DFT results

Compound, Space group, Functional, Result
Nb2Se2Te4Ti, R3m, r²SCAN+rVV10, mean Bader atomic volume of titanium 10.5 Å3; mean Bader atomic volume of niobium 15.7 Å3; mean Bader atomic volume of tellurium 32.5 Å3; mean Bader atomic volume of selenium 30.0 Å3
Au2PtZn6, Fmmm, r2SCAN meta-GGA, mean Bader atomic volume of platinum 20.4 Å3; mean Bader atomic volume of gold 20.1 Å3; mean Bader atomic volume of zinc 12.1 Å3
BiF5Sn, Cm, r2SCAN meta-GGA, mean Bader atomic volume of bismuth 17.0 Å3; mean Bader atomic volume of tin 21.3 Å3; mean Bader atomic volume of fluorine 14.0 Å3
Y5PdTe4, I4/m, r²SCAN+rVV10, mean Bader atomic volume of yttrium 17.0 Å3; mean Bader atomic volume of palladium 37.4 Å3; mean Bader atomic volume of tellurium 40.3 Å3
MgO4Sc2, Fd-3m, r2SCAN meta-GGA, mean Bader atomic volume of magnesium 5.6 Å3; mean Bader atomic volume of scandium 8.2 Å3; mean Bader atomic volume of oxygen 15.4 Å3
CaMgSi2O6, C2/c, r2SCAN meta-GGA, mean Bader atomic volume of calcium 11.4 Å3; mean Bader atomic volume of magnesium 5.2 Å3; mean Bader atomic volume of silicon 2.8 Å3; mean Bader atomic volume of oxygen 17.0 Å3
CaNiSi, P213, r2SCAN meta-GGA, mean Bader atomic volume of calcium 14.3 Å3; mean Bader atomic volume of nickel 20.9 Å3; mean Bader atomic volume of silicon 21.6 Å3
LaSnZn, P-6m2, r2SCAN meta-GGA, mean Bader atomic volume of lanthanum 25.1 Å3; mean Bader atomic volume of zinc 22.0 Å3; mean Bader atomic volume of tin 32.2 Å3
ISeTl3, P63/mmc, r²SCAN+rVV10, mean Bader atomic volume of thallium 32.7 Å3; mean Bader atomic volume of selenium 30.5 Å3; mean Bader atomic volume of iodine 52.0 Å3
TaNi2Sb2, Pnma, r²SCAN+rVV10, mean Bader atomic volume of tantalum 13.7 Å3; mean Bader atomic volume of nickel 13.2 Å3; mean Bader atomic volume of antimony 27.7 Å3
CrHf5Sb2, I4/mcm, r2SCAN meta-GGA, mean Bader atomic volume of hafnium 17.6 Å3; mean Bader atomic volume of chromium 19.9 Å3; mean Bader atomic volume of antimony 29.5 Å3
GaIrTi4, C2/m, r2SCAN meta-GGA, mean Bader atomic volume of titanium 12.6 Å3; mean Bader atomic volume of iridium 24.1 Å3; mean Bader atomic volume of gallium 19.5 Å3